Relaxed structures from a DFT study of interstitial H near the interface of HfO2/SiO2 on Si0.75Ge0.25(001) strained to Si

They can include metastable forms and reference structures, such as a clean host or a free molecule. Learned potentials proposed many of the starting structures, and made any amorphous part.

A periodic cell (Ge22H5Hf33O130Si100, net moment 1 μB), relaxed in HSE06:
290
Lattice="10.8885 0 0 0 10.8885 0 1.0626 -0.3853 38.1647" pbc="T T T"
O 2.859 2.739 0.1
Si 4.059 3.838 0.237
O 8.33 8.114 0.152
Si 9.49 9.25 0.216
Si 1.611 1.724 0.338
Si 2.012 7.045 0.298
Si 4.086 9.369 0.283
Si 7.218 6.966 0.414
Si 7.51 1.779 0.501
Si 9.149 3.54 0.499
Ge 2.844 0.033 1.547
Si 0.261 8.118 1.505
Si 8.526 0.028 1.641
Si 5.688 2.751 1.617
Si 3.08 5.487 1.638
Ge 5.599 8.161 1.639
Ge 8.319 5.365 1.735
Ge 0.078 2.729 1.771
Si 4.312 1.348 2.941
Ge 1.571 4.189 2.996
Si 9.829 6.763 2.959
Si 1.537 9.497 2.97
Ge 7.034 9.591 2.974
Si 6.934 4.063 3.131
Si 4.349 6.778 3.111
Si 9.781 1.264 3.177
Ge 8.42 8.13 4.341
Si 5.627 0.016 4.374
Ge 2.947 2.71 4.35
Si 8.362 2.687 4.421
Si 0.215 5.481 4.433
Si 2.927 8.174 4.364
Si 5.671 5.442 4.502
Si 0.277 10.814 4.464
Si 6.993 1.342 5.745
Si 1.582 6.829 5.745
Si 1.606 1.337 5.794
Si 4.283 4.077 5.768
Si 9.752 4.066 5.772
Si 7.06 6.793 5.81
Si 4.301 9.519 5.762
Si 9.761 9.49 5.762
Ge 8.378 -0.023 7.117
Si 0.229 2.701 7.145
Ge 5.626 2.688 7.134
Ge 2.936 5.457 7.134
Si 5.674 8.154 7.141
Si 2.981 0.013 7.157
Si 8.427 5.44 7.161
Ge 11.084 8.121 7.161
Si 9.759 1.337 8.512
Si 1.584 4.072 8.508
Ge 7.017 4.085 8.529
Si 4.333 6.793 8.532
Ge 1.583 9.54 8.535
Si 7.032 9.489 8.519
Si 4.311 1.336 8.576
Si 9.744 6.765 8.586
Si 5.713 -0.036 9.884
Si 11.052 -0.027 9.906
Ge 8.376 2.657 9.934
Si 2.964 2.765 9.883
Si 5.644 5.436 9.923
Si 11.147 5.412 9.899
Ge 2.976 8.147 9.947
Si 8.377 8.158 9.918
Si 1.566 1.375 11.122
Si 9.759 4.082 11.216
Si 7.02 1.258 11.347
Si 4.323 4.086 11.338
Si 1.576 6.771 11.315
Si 6.986 6.815 11.251
Si 4.39 9.537 11.271
Si 9.708 9.508 11.344
Ge 2.989 0.1 12.496
Ge 11.057 2.627 12.537
Ge 8.419 5.488 12.577
Si 5.675 2.641 12.67
Si 2.987 5.502 12.698
Si 11.108 8.145 12.674
Ge 5.679 8.154 12.734
Si 8.347 -0.076 12.802
Si 7.258 3.868 13.824
Si 1.658 9.582 13.844
Ge 1.572 4.039 13.871
Si 4.317 1.322 14.079
Si 9.794 1.26 14.068
Si 9.748 6.808 14.068
Si 4.183 6.944 14.176
Ge 7.022 9.456 14.339
Si 2.665 2.496 15.236
Si 10.919 5.167 15.218
Si 0.581 0.156 15.272
Si 8.749 2.905 15.303
H 5.784 4.444 15.263
Si 3.234 8.786 15.345
Si 5.06 10.391 15.388
Si 8.191 7.721 15.6
O 1.61 1.347 15.719
Si 5.58 5.868 15.68
O 9.829 4.051 15.787
O 7.047 6.567 15.794
H 0.787 5.783 16.327
O 8.059 2.251 16.633
O 3.051 3.313 16.592
O 11.185 10.252 16.682
H 5.315 -0.075 16.795
O 2.456 8.661 16.819
O 8.81 7.998 17.102
O 4.952 5.816 17.18
Si 1.248 9.364 17.667
O 6.389 3.713 17.948
Si 7.74 2.813 18.118
Si 2.547 3.368 18.13
O 10.029 5.909 18.146
O 1.015 3.945 18.23
Si 9.743 7.486 18.338
O 11.16 8.26 18.331
Si 5.218 4.76 18.371
O 9.134 3.512 18.614
O 2.633 1.883 18.732
O 3.759 4.206 18.838
Si 10.45 4.479 18.791
O 1.911 10.252 18.849
O 7.298 1.637 19.123
O 5.894 5.566 19.584
Si 2.021 0.748 19.687
O 8.978 7.733 19.776
O 11.416 1.271 20.065
O 6.611 10.144 20.128
Si 7.447 0.641 20.384
O 10.663 4.71 20.364
O 9.049 0.364 20.54
O 2.886 0.588 21.036
Si 6.355 5.186 21.077
Si 10.327 1.062 21.211
O 7.798 4.538 21.324
Si 9.178 7.997 21.369
Hf 5.984 8.835 21.449
O 5.261 4.145 21.688
O 6.355 6.677 21.738
O 10.357 8.949 21.717
O 7.013 1.266 21.8
O 3.248 5.777 21.849
Hf 9.701 4.488 22.006
O 10.008 2.441 22.073
O 4.148 8.25 22.06
O 9.296 6.6 22.242
O 7.839 8.592 22.18
O 1.55 7.722 22.307
O 2.812 3.17 22.364
Si 3.854 4.383 22.401
O 10.934 0.277 22.497
Si 3.009 7.209 22.542
O 5.403 10.276 22.74
Hf 3.105 1.05 22.947
O 11.261 4.835 23.325
Hf 0.669 9.245 23.273
O 2.558 9.977 23.442
Hf 7.564 6.665 23.518
Hf 6.552 0.877 23.69
O 4.858 1.954 23.749
O 1.54 1.819 23.875
O 3.803 4.62 24.048
O 6.453 5.036 24.008
Hf 10.398 1.547 24.12
O 8.836 4.893 24.132
O 8.375 2.004 24.169
O 3.334 7.231 24.213
O 5.867 7.634 24.252
Hf 4.427 9.21 24.292
Hf 1.807 3.834 24.354
O 11.449 7.843 24.812
Hf 10.407 6.053 24.909
O 10.617 10.615 24.901
O 8.721 7.472 24.967
O 6.196 10.179 25.057
O 3.684 0.342 25.228
Hf 7.477 3.629 25.19
Hf 5.024 5.938 25.172
O 10.978 3.074 25.428
O 1.354 5.496 25.634
O 6.55 1.697 25.696
Hf 4.515 2.202 25.876
O 2.685 3.006 26.06
O 5.561 4.022 26.107
Hf 2.137 7.33 26.175
O 3.69 8.788 26.19
O 6.687 6.272 26.507
O 3.734 6.045 26.682
O 8.585 9.779 26.696
O 9.769 6.008 26.784
Hf 6.8 -0.237 26.921
O 1.434 0.777 27.023
Hf 8.281 7.593 26.964
O 1.259 9.124 27.038
Hf 10.507 10.432 26.954
O 7.967 3.761 27.084
Hf 2.999 10.479 27.076
O 9.909 1.461 27.207
Hf 0.915 2.714 27.33
O 4.674 0.899 27.509
O 6.484 8.827 27.727
Hf 6.494 4.922 28.075
O 1.922 6.909 28.234
O 9.952 7.942 28.198
O 7.242 1.144 28.347
O 10.367 3.916 28.37
Hf 8.854 2.5 28.547
O 2.224 3.79 28.483
O 4.891 3.68 28.64
Hf 3.356 5.476 28.659
O 8.007 6.176 28.725
Hf 9.939 5.859 28.919
O 5.198 6.399 29.015
O 2.754 9.72 29.036
O 10.609 10.333 29.035
Hf 0.814 8.513 29.142
Hf 5.58 1.883 29.37
O 0.908 1.871 29.523
O 7.283 3.466 29.579
Hf 5.753 8.336 29.558
O 5.388 10.483 29.812
O 3.715 1.506 30.061
O 11.052 6.935 30.279
O 9.254 1.869 30.433
Hf 2.346 2.971 30.364
O 2.879 5.105 30.541
O 7.366 8.215 30.538
Hf 10.881 0.485 30.746
Hf 3.594 10.364 30.686
O 9.532 4.642 30.923
O 0.891 9.355 31.049
O 4.398 8.48 31.06
O 5.845 2.485 31.41
Hf 7.919 3.233 31.567
O 1.936 0.839 31.764
O 1.056 3.679 31.828
Si 10.575 4.486 32.135
Si 7.705 8.404 32.103
O 3.504 3.383 32.222
O 7.064 4.916 32.248
Hf 11.153 7.858 32.306
O 9.87 0.09 32.438
O 2.39 7.206 32.425
O 9.163 7.843 32.361
O 7.456 9.948 32.482
Hf 2.508 5.181 32.621
Si 4.82 2.591 32.676
O 7.807 1.699 32.801
O 11.233 5.803 32.78
O 6.5 7.585 32.919
O 3.204 9.832 32.864
O 4.24 1.112 33.039
Si 8.404 0.239 33.088
O 4.727 5.947 33.107
Hf 4.048 7.946 33.127
Si 2.733 0.465 33.153
O 9.769 3.571 33.241
Si 6.374 5.936 33.255
O 5.423 3.297 34.014
O 11.184 8.7 34.101
O 1.912 0.772 34.469
O 2.438 5.186 34.58
O 8.262 0.048 34.709
O 7.185 5.836 34.666
Si 9.982 3.413 34.9
O 3.415 7.596 34.982
O 11.509 2.868 35.241
O 8.797 2.477 35.431
O 9.625 4.887 35.44
O 9.264 7.443 35.412
O 3.485 2.513 35.496
Si 5.11 2.769 35.54
Si 10.758 8.116 35.533
Si 1.954 1.938 35.601
Si 8.485 6.042 35.627
Si 2.442 6.432 35.603
Si 7.806 1.217 35.721
O 6.196 1.545 35.665
O 11.826 6.96 35.887
O 5.446 3.754 36.796
O 10.817 9.183 36.786
O 1.871 1.236 37.056
O 2.849 5.852 37.069
O 7.868 5.97 37.124
O 8.118 0.75 37.224
H 5.802 9.553 37.241
H 10.705 3.584 37.344
O 4.031 7.891 37.98

A periodic cell (Ge22H5Hf33O130Si100, net moment 1 μB), relaxed in HSE06:
290
Lattice="10.8885 0 0 0 10.8885 0 1.0626 -0.3853 38.1647" pbc="T T T"
O 2.832 2.762 0.105
Si 4.037 3.856 0.236
O 8.301 8.137 0.152
Si 9.467 9.267 0.212
Si 1.587 1.743 0.34
Si 1.989 7.064 0.299
Si 4.055 9.393 0.287
Si 7.195 6.984 0.411
Si 7.486 1.799 0.504
Si 9.121 3.564 0.503
Si 0.233 8.136 1.507
Si 8.503 0.048 1.641
Ge 2.816 0.055 1.555
Si 5.662 2.772 1.621
Si 3.058 5.508 1.638
Ge 5.571 8.18 1.634
Ge 8.288 5.388 1.743
Ge 0.051 2.75 1.77
Si 4.281 1.375 2.945
Ge 1.542 4.215 2.992
Si 9.797 6.789 2.963
Si 1.503 9.52 2.976
Ge 7.003 9.615 2.97
Si 6.898 4.09 3.14
Si 4.32 6.802 3.112
Si 9.75 1.289 3.179
Ge 8.386 8.158 4.342
Si 5.597 0.041 4.372
Ge 2.913 2.738 4.352
Si 8.329 2.712 4.423
Si 0.186 5.506 4.431
Si 2.897 8.199 4.365
Si 5.633 5.471 4.515
Si 0.241 10.84 4.471
Si 6.957 1.368 5.747
Si 1.549 6.855 5.745
Si 1.569 1.37 5.796
Si 4.239 4.104 5.78
Si 9.718 4.095 5.77
Si 7.024 6.831 5.817
Si 4.268 9.549 5.761
Si 9.721 9.518 5.769
Ge 8.336 0.004 7.129
Ge 5.59 2.714 7.137
Si 11.078 2.733 7.148
Ge 2.887 5.483 7.15
Si 2.948 0.045 7.151
Si 8.393 5.472 7.155
Ge 11.049 8.146 7.159
Si 5.639 8.197 7.152
Si 9.717 1.373 8.514
Si 1.522 4.106 8.532
Ge 6.982 4.12 8.522
Si 4.298 6.825 8.527
Ge 1.547 9.574 8.523
Si 4.268 1.366 8.579
Si 9.701 6.795 8.585
Si 6.986 9.536 8.552
Si 5.665 0.019 9.925
Si 11.015 0.004 9.894
Ge 8.335 2.698 9.935
Si 2.923 2.796 9.881
Si 11.072 5.444 9.93
Si 5.616 5.473 9.915
Ge 2.938 8.179 9.931
Si 8.342 8.187 9.924
Si 1.525 1.401 11.113
Si 4.293 4.121 11.317
Si 9.684 4.11 11.266
Si 1.533 6.814 11.294
Si 6.96 6.831 11.264
Si 9.675 9.544 11.334
Si 4.337 9.553 11.284
Si 6.971 1.339 11.38
Ge 2.934 0.121 12.491
Ge 11.02 2.645 12.534
Si 2.957 5.542 12.64
Si 5.635 2.744 12.728
Ge 8.323 5.487 12.661
Ge 5.661 8.182 12.737
Si 11.082 8.188 12.662
Si 8.299 -0.04 12.773
Ge 1.541 4.081 13.833
Si 1.622 9.613 13.859
Si 9.721 1.307 14.051
Si 4.263 1.355 14.051
Si 6.968 4.114 14.108
Si 9.726 6.86 14.053
Ge 7.002 9.515 14.352
Si 3.942 6.716 14.484
Si 2.611 2.522 15.206
Si 10.889 5.207 15.194
Si 0.514 0.191 15.28
Si 8.668 2.974 15.287
Si 3.248 8.841 15.346
Si 5.846 5.734 15.447
Si 5.042 10.459 15.38
H 3.004 6.037 15.476
Si 8.245 7.834 15.618
O 1.531 1.399 15.695
O 9.782 4.098 15.739
O 7.053 6.756 15.835
H 0.737 5.799 16.326
O 8.112 2.234 16.631
O 3.04 3.297 16.564
O 11.16 10.28 16.697
H 5.29 0.006 16.783
O 2.469 8.738 16.817
O 5.24 5.319 16.895
O 8.88 8.053 17.12
Si 1.25 9.401 17.669
Si 2.58 3.385 18.109
Si 7.868 2.679 18.165
O 6.449 3.449 18.198
O 1.064 3.989 18.227
O 10.035 5.911 18.178
Si 5.331 4.602 18.318
O 11.208 8.262 18.342
Si 9.785 7.499 18.358
O 9.227 3.462 18.619
O 2.655 1.91 18.738
O 3.816 4.216 18.779
Si 10.497 4.483 18.807
O 1.914 10.284 18.847
O 7.564 1.403 19.079
O 5.945 5.553 19.476
Si 2.04 0.773 19.685
O 9.029 7.751 19.798
O 11.429 1.288 20.061
O 6.678 10.042 20.138
Si 7.549 0.51 20.41
O 10.706 4.695 20.381
O 9.132 0.215 20.674
O 2.91 0.588 21.025
Si 6.38 5.165 20.987
Si 10.393 1.019 21.243
O 7.819 4.51 21.269
Si 9.199 7.976 21.397
Hf 5.999 8.772 21.462
O 5.269 4.143 21.613
O 6.374 6.638 21.684
O 7.05 1.206 21.772
O 3.246 5.752 21.843
O 10.355 8.932 21.803
Hf 9.711 4.45 22.001
O 10.03 2.398 22.088
O 4.153 8.217 22.05
O 9.314 6.558 22.234
O 7.85 8.539 22.212
O 2.836 3.145 22.343
O 1.558 7.697 22.323
Si 3.878 4.36 22.368
O 11.076 0.274 22.509
Si 3.017 7.181 22.544
O 5.425 10.239 22.736
Hf 3.118 1.032 22.938
O 11.275 4.802 23.322
Hf 0.704 9.227 23.305
O 2.603 9.951 23.448
Hf 7.578 6.623 23.499
Hf 6.573 0.844 23.67
O 4.879 1.921 23.728
O 1.584 1.817 23.907
O 3.837 4.589 24.023
O 6.467 4.997 23.997
Hf 10.435 1.535 24.129
O 8.852 4.856 24.119
O 8.401 1.969 24.166
O 3.35 7.202 24.215
O 5.88 7.598 24.219
Hf 4.448 9.187 24.292
Hf 1.839 3.826 24.351
O 11.463 7.819 24.834
Hf 10.423 6.025 24.902
O 10.638 10.599 24.903
O 8.729 7.431 24.953
O 6.218 10.153 25.051
O 3.707 0.324 25.238
Hf 7.494 3.595 25.183
Hf 5.039 5.909 25.16
O 10.996 3.061 25.431
O 1.373 5.477 25.631
O 6.565 1.672 25.682
Hf 4.53 2.179 25.866
O 2.709 3.001 26.066
O 5.581 3.999 26.104
Hf 2.157 7.309 26.181
O 3.707 8.768 26.192
O 6.695 6.26 26.498
O 3.753 6.018 26.678
O 8.606 9.756 26.686
O 9.783 5.986 26.777
Hf 6.825 -0.252 26.912
O 1.452 0.763 27.024
Hf 8.298 7.571 26.951
O 1.28 9.111 27.041
Hf 10.525 10.415 26.957
O 7.982 3.743 27.077
Hf 3.017 10.463 27.078
O 9.924 1.444 27.205
Hf 0.934 2.701 27.33
O 4.688 0.895 27.512
O 6.499 8.819 27.724
Hf 6.507 4.909 28.064
O 1.943 6.893 28.237
O 9.973 7.925 28.187
O 7.255 1.131 28.341
O 10.381 3.901 28.369
Hf 8.869 2.485 28.543
O 2.235 3.777 28.489
O 4.903 3.677 28.641
Hf 3.378 5.457 28.661
O 8.022 6.164 28.713
Hf 9.953 5.845 28.914
O 5.215 6.39 29.013
O 2.769 9.708 29.041
O 10.618 10.317 29.035
Hf 0.83 8.499 29.143
Hf 5.59 1.872 29.363
O 0.916 1.857 29.523
O 7.294 3.452 29.573
Hf 5.764 8.328 29.553
O 5.401 10.478 29.814
O 3.725 1.499 30.061
O 11.062 6.924 30.277
O 9.262 1.857 30.432
Hf 2.351 2.959 30.368
O 2.891 5.094 30.544
O 7.376 8.209 30.535
Hf 10.888 0.473 30.747
Hf 3.607 10.359 30.688
O 9.538 4.635 30.918
O 0.896 9.345 31.05
O 4.411 8.474 31.061
O 5.849 2.482 31.407
Hf 7.923 3.226 31.562
O 1.942 0.833 31.764
O 1.058 3.673 31.828
Si 10.578 4.481 32.132
Si 7.71 8.396 32.101
O 3.504 3.373 32.227
O 7.068 4.909 32.245
Hf 11.157 7.85 32.305
O 9.876 0.084 32.441
O 2.394 7.201 32.423
O 9.168 7.832 32.36
O 7.463 9.938 32.486
Hf 2.512 5.174 32.621
Si 4.825 2.585 32.675
O 7.81 1.692 32.797
O 11.237 5.797 32.779
O 6.504 7.577 32.914
O 3.21 9.827 32.864
O 4.247 1.105 33.041
Si 8.408 0.234 33.09
O 4.729 5.94 33.105
Hf 4.053 7.94 33.124
Si 2.739 0.461 33.153
O 9.768 3.57 33.238
Si 6.376 5.928 33.251
O 5.422 3.297 34.013
O 11.181 8.701 34.098
O 1.914 0.771 34.467
O 2.437 5.188 34.581
O 8.259 0.051 34.712
O 7.184 5.831 34.663
Si 9.977 3.415 34.897
O 3.417 7.596 34.98
O 11.503 2.868 35.239
O 8.79 2.481 35.428
O 9.622 4.89 35.438
O 9.26 7.444 35.41
O 3.48 2.514 35.495
Si 5.103 2.772 35.539
Si 10.753 8.12 35.53
Si 1.948 1.939 35.598
Si 8.482 6.043 35.625
Si 2.44 6.437 35.602
Si 7.799 1.223 35.72
O 6.189 1.548 35.665
O 11.824 6.968 35.886
O 5.433 3.759 36.795
O 10.804 9.189 36.782
O 1.857 1.242 37.054
O 2.841 5.863 37.072
O 7.86 5.977 37.122
O 8.105 0.764 37.227
H 5.769 9.582 37.246
H 10.675 3.61 37.348
O 3.996 7.919 37.982

A periodic cell (Ge22H5Hf33O130Si100, charge -1), relaxed in HSE06:
290
Lattice="10.8885 0 0 0 10.8885 0 1.0626 -0.3853 38.1647" pbc="T T T"
O 2.849 2.742 0.084
O 8.322 8.116 0.136
Si 4.049 3.84 0.241
Si 9.481 9.253 0.22
Si 1.603 1.727 0.343
Si 2.003 7.05 0.306
Si 4.073 9.373 0.295
Si 7.21 6.97 0.419
Si 7.498 1.784 0.512
Si 9.135 3.546 0.51
Si 0.25 8.123 1.515
Ge 2.832 0.038 1.559
Si 8.515 0.03 1.648
Si 5.675 2.756 1.629
Si 3.07 5.49 1.644
Ge 5.59 8.165 1.645
Ge 8.306 5.373 1.748
Ge 0.069 2.734 1.774
Si 4.298 1.355 2.955
Ge 1.561 4.193 3.005
Si 9.817 6.771 2.973
Si 1.523 9.504 2.986
Ge 7.024 9.595 2.985
Si 6.917 4.073 3.147
Si 4.339 6.783 3.12
Si 9.77 1.271 3.184
Si 5.616 0.021 4.385
Ge 2.934 2.718 4.368
Si 8.349 2.694 4.431
Si 0.207 5.487 4.443
Ge 8.409 8.139 4.358
Si 2.918 8.18 4.377
Si 5.654 5.452 4.525
Si 0.263 10.825 4.481
Si 1.593 1.347 5.815
Si 6.979 1.349 5.756
Si 4.263 4.087 5.793
Si 9.739 4.074 5.783
Si 1.575 6.832 5.759
Si 7.046 6.809 5.831
Si 4.29 9.526 5.778
Si 9.747 9.502 5.782
Ge 8.36 -0.012 7.14
Ge 5.612 2.692 7.148
Si 2.974 0.022 7.174
Si 0.212 2.713 7.164
Ge 2.916 5.466 7.17
Si 8.416 5.451 7.173
Ge 11.079 8.129 7.171
Si 5.663 8.171 7.173
Si 9.744 1.35 8.532
Si 1.553 4.08 8.547
Ge 7.005 4.094 8.536
Ge 1.579 9.542 8.547
Si 4.3 1.348 8.599
Si 4.327 6.8 8.561
Si 9.732 6.78 8.597
Si 7.011 9.52 8.562
Si 5.688 -0.008 9.943
Si 11.05 -0.015 9.908
Si 2.933 2.755 9.906
Si 5.64 5.43 9.946
Si 11.112 5.431 9.939
Si 8.369 8.17 9.933
Ge 8.358 2.677 9.953
Ge 2.986 8.174 9.972
Si 1.6 1.308 11.151
Si 9.717 4.101 11.265
Si 1.573 6.794 11.319
Si 6.995 6.811 11.266
Si 9.711 9.523 11.345
Si 4.33 9.602 11.331
Si 6.998 1.313 11.4
Si 4.312 4.065 11.354
Ge 11.066 2.613 12.49
Ge 3.142 0.295 12.647
Si 2.996 5.512 12.679
Ge 8.38 5.493 12.672
Ge 5.674 8.17 12.705
Si 11.137 8.19 12.677
Si 8.353 -0.044 12.793
Si 5.679 2.71 12.768
Ge 1.596 4.007 13.819
Si 1.72 9.641 13.777
Si 9.792 1.308 14.054
Si 7.041 4.112 14.102
Si 9.8 6.84 14.069
Si 4.254 6.885 14.167
Ge 7.038 9.473 14.306
Si 4.751 1.627 14.652
Si 0.611 0.168 15.234
Si 2.699 2.511 15.239
Si 10.976 5.172 15.189
Si 8.743 2.978 15.296
Si 3.253 8.755 15.295
Si 5.881 5.734 15.413
Si 5.089 10.321 15.449
Si 8.274 7.814 15.597
O 1.652 1.341 15.697
H 5.654 2.311 15.675
O 9.866 4.087 15.781
O 7.091 6.73 15.883
H 0.849 5.766 16.31
O 2.894 3.433 16.573
O 8.207 2.244 16.661
O 11.216 10.254 16.652
O 5.167 5.356 16.839
O 2.475 8.631 16.783
H 5.421 10.452 16.902
O 8.893 8.095 17.11
Si 1.29 9.37 17.62
Si 2.557 3.431 18.13
O 6.479 3.529 18.137
Si 7.88 2.727 18.156
O 10.032 5.949 18.162
O 1.053 4.026 18.339
Si 5.32 4.642 18.261
Si 9.791 7.539 18.339
O 11.22 8.29 18.361
O 2.656 1.938 18.724
O 9.217 3.508 18.684
O 3.83 4.227 18.782
Si 10.478 4.541 18.832
O 1.98 10.277 18.784
O 7.524 1.478 19.099
O 5.927 5.591 19.44
Si 2.053 0.764 19.627
O 9.029 7.775 19.792
O 11.431 1.244 20.017
O 6.659 10.081 20.127
Si 7.534 0.547 20.395
O 10.666 4.804 20.408
O 9.115 0.234 20.652
Si 6.348 5.195 20.95
O 2.908 0.594 20.99
Si 10.393 1.023 21.203
O 7.783 4.543 21.269
Si 9.178 7.989 21.388
Hf 5.978 8.795 21.428
O 5.243 4.171 21.586
O 6.337 6.661 21.667
O 7.045 1.225 21.774
O 3.217 5.775 21.83
O 10.316 8.955 21.828
O 10.033 2.41 22.045
Hf 9.672 4.461 21.992
O 4.137 8.24 22.06
O 9.29 6.578 22.242
O 7.817 8.551 22.192
O 2.817 3.164 22.318
Si 3.854 4.382 22.343
O 1.54 7.725 22.313
O 11.076 0.293 22.483
Si 2.996 7.202 22.536
O 5.412 10.252 22.723
Hf 3.102 1.048 22.891
O 11.248 4.806 23.319
Hf 0.689 9.252 23.299
O 2.592 9.978 23.438
Hf 7.546 6.634 23.479
Hf 6.559 0.854 23.657
O 4.857 1.924 23.714
O 1.577 1.832 23.886
O 3.817 4.604 24.001
O 6.444 5.005 23.989
Hf 10.427 1.555 24.093
O 8.827 4.872 24.114
O 8.393 1.992 24.151
O 3.324 7.215 24.208
O 5.856 7.603 24.222
Hf 1.822 3.84 24.335
Hf 4.433 9.2 24.278
O 11.444 7.84 24.827
Hf 10.402 6.045 24.88
O 8.7 7.443 24.941
O 10.624 10.625 24.888
O 6.211 10.159 25.039
O 3.703 0.324 25.246
Hf 7.478 3.609 25.174
Hf 5.018 5.915 25.151
O 10.986 3.059 25.419
O 1.35 5.49 25.616
O 6.552 1.681 25.666
Hf 4.512 2.181 25.851
O 2.696 3.013 26.052
O 5.562 4.004 26.096
Hf 2.139 7.319 26.17
O 3.692 8.772 26.184
O 6.678 6.266 26.493
O 3.732 6.022 26.669
O 8.598 9.768 26.676
O 9.766 6 26.76
Hf 6.816 -0.242 26.898
Hf 8.283 7.578 26.937
Hf 10.517 10.43 26.944
O 1.448 0.771 27.019
O 1.268 9.122 27.036
O 7.966 3.751 27.07
Hf 3.011 10.467 27.075
O 9.919 1.454 27.208
Hf 0.924 2.709 27.316
O 4.681 0.908 27.509
O 6.489 8.831 27.716
Hf 6.494 4.916 28.057
O 1.927 6.901 28.228
O 9.959 7.93 28.18
O 7.247 1.141 28.329
O 10.371 3.913 28.356
Hf 8.859 2.498 28.538
O 2.225 3.785 28.479
O 4.892 3.688 28.641
Hf 3.364 5.468 28.654
O 8.009 6.169 28.706
Hf 9.942 5.856 28.902
O 5.201 6.402 29.003
O 2.761 9.712 29.041
O 10.609 10.325 29.025
Hf 0.815 8.506 29.136
Hf 5.582 1.88 29.355
O 0.908 1.865 29.519
Hf 5.756 8.337 29.547
O 7.284 3.46 29.568
O 5.396 10.487 29.809
O 3.717 1.505 30.053
O 11.051 6.929 30.268
O 9.253 1.862 30.423
Hf 2.345 2.967 30.359
O 2.88 5.1 30.536
O 7.367 8.212 30.53
Hf 10.88 0.479 30.739
Hf 3.602 10.365 30.686
O 9.532 4.636 30.913
O 0.881 9.349 31.043
O 4.408 8.482 31.056
O 5.843 2.486 31.401
Hf 7.917 3.23 31.558
O 1.935 0.833 31.757
O 1.054 3.675 31.822
Si 10.573 4.481 32.128
Si 7.705 8.399 32.096
O 3.502 3.378 32.218
O 7.065 4.913 32.242
Hf 11.152 7.854 32.305
O 9.87 0.091 32.433
O 2.39 7.203 32.417
O 9.163 7.836 32.35
O 7.46 9.942 32.478
Hf 2.506 5.176 32.618
Si 4.82 2.587 32.671
O 7.804 1.694 32.788
O 11.233 5.799 32.771
O 6.502 7.58 32.912
O 3.201 9.828 32.858
O 4.239 1.105 33.023
Si 8.404 0.238 33.086
Si 2.731 0.462 33.148
O 4.728 5.944 33.1
Hf 4.047 7.942 33.124
O 9.766 3.57 33.234
Si 6.375 5.931 33.252
O 5.421 3.293 34.01
O 11.175 8.701 34.095
O 1.91 0.771 34.462
O 2.441 5.19 34.575
O 8.259 0.051 34.705
O 7.184 5.833 34.662
Si 9.979 3.413 34.897
O 3.414 7.596 34.974
O 11.506 2.866 35.231
O 8.79 2.478 35.418
O 9.623 4.889 35.43
O 9.259 7.442 35.402
O 3.481 2.511 35.482
Si 5.106 2.768 35.541
Si 10.752 8.118 35.532
Si 1.951 1.935 35.601
Si 8.482 6.042 35.63
Si 2.44 6.434 35.604
Si 7.802 1.219 35.724
O 6.192 1.543 35.656
O 11.821 6.959 35.869
O 5.441 3.753 36.793
O 10.814 9.181 36.783
O 1.867 1.234 37.051
O 2.842 5.86 37.068
O 7.865 5.97 37.123
O 8.114 0.76 37.224
H 10.675 3.583 37.344
H 5.787 9.56 37.251
O 4.02 7.896 37.978
